Simulation summary

When the reaction H2* + F* → HF* + H* on N/Ti-terminated TiN(100) is calculated with harmonic transition-state theory on optB88-vdW//rev-vdW-DF2 (remark: the same calculation in rev-vdW-DF2 missed its lab check on barriers; freeing the products takes more than this barrier; DFT didn't follow the whole path; a reactant or product has no intact minimum), the log10 k$_{fwd}$ (s⁻¹ per site, unit coverages) at 200 °C is -3.5, the log10 k$_{fwd}$ (s⁻¹ per site, unit coverages) at 300 °C is -0.8 and the log10 k$_{fwd}$ (s⁻¹ per site, unit coverages) at 400 °C is 1.1.

When NH$_3$-assisted hydrolysis of the Ga–N bond in the GaN cluster model Ga(OH)$_2$(H$_2$O)-NHGa(OH)$_2$(H$_2$O) in aqueous solution (3 further explicit waters, etchant at 1 mol/L, hydrolysis) is calculated with LC-ωPBE-D3(BJ)/SMD//B3LYP-D4 (remark: this method missed its lab check; includes the metal's uptake of water; the metal may hold too few waters; forms with a further bridge, which can be much lower, were left out), the ΔG of the reactant complex vs. separated reactants (25 °C) is -27.3 kJ/mol, the ΔG(separated reactants → TS) at 25 °C for Ga–N rupture is 42.9 kJ/mol and the relative Gibbs energy of the post-reaction complex (25 °C, separated reactants as zero) is -36.9 kJ/mol.

When a struck Si lattice atom in SiGe (F$\bar{4}$3m) (bonded to 4 Ge, 144-atom cell at 0 K, kicked along [-1 1 0.2], 43° from pointing at a bonded neighbour, on a line that passes 0.5 Å from the Si atom 3.9 Å ahead) is calculated with r2SCAN molecular dynamics (remark: not checked against measurements; from the kinematics of one head-on collision with a free atom), the kinematic threshold energy E$_{th}$ of incident Xe ions for any lasting lattice damage is 19.6 eV and the electron beam energy threshold for any lasting displacement damage is 129 keV.

When the gas-phase dissociative ionization e⁻ + SiH3(StBu) → SiH3 + StBu⁺ (rearranged) + 2 e⁻ is calculated with CCSD(T)//ωB97X-D3(BJ) (remark: not checked against measurements), the thermochemical threshold at 0 K is 10.05 eV.

We ran LAK on r2SCAN geometries on c-Ge (Fd-3m) containing 1.4×10²¹ Tl atoms per cm³ on lattice sites (3.12 at.%) (periodic array of neutral dopants, at the undoped r2SCAN lattice, no spin-orbit coupling, conduction band edge taken at L) (remark: not checked against measurements) and found that its number of mobile holes per impurity atom is 1.

When tricarbonyl(cycloheptatriene)molybdenum adsorbed on a full inhibitor layer of acetic acid (bound by AcOH + OH* → C2H3O2* + H2O; 3.4 per nm²), less one molecule per cell, on amorphous SiO2 with 4.1 OH per nm² (1.45 nm² cell) is calculated with transition-state theory on optB88-vdW//r2SCAN+rVV10 (remark: not checked against measurements; one patch of a glass that a learned potential made; the slab has a lower form; with estimated vibrations), the Arrhenius E$_a$ for molecular desorption at 250 °C is 0.89 eV, the log10 of the molecular desorption rate constant in s⁻¹ at 150 °C is 7.3, the log10 of the molecular desorption rate constant in s⁻¹ at 250 °C is 9.4 and the log10 of the molecular desorption rate constant in s⁻¹ at 350 °C is 10.7.

When Ni at the Σ3 (111)[1-10] symmetric tilt grain boundary in bcc Mo (substituting for Mo, 5.82 solute atoms per nm²) is calculated with r2SCAN meta-GGA, the minimum Ni-Mo distance is 2.32 Å, the net Bader charge of the Ni solute atom is -0.75 e and the normal expansion relative to the clean grain boundary is -0.38 Å.

We ran r2SCAN meta-GGA on ZnO (P63mc) with Nb on 2.08% of the Zn sites (8.8×10²⁰ cm⁻³) (periodic array of neutral dopants, at the undoped r2SCAN lattice, site symmetry m) (remark: not checked against measurements; another form is close in energy, and other methods may prefer it) and found that its ⟨d$_{NN}$⟩ around Nb is 1.964 Å, its shortest nearest-neighbour bond length at the niobium atom is 1.922 Å, its largest distance from Nb to a nearest neighbor is 2.024 Å, its off-centre displacement of niobium is 0.26 Å, its total moment μ$_{tot}$ per dopant is 1.06 μB and its mean bond distance between the atom to be replaced and its first neighbours in the perfect host crystal is 1.973 Å.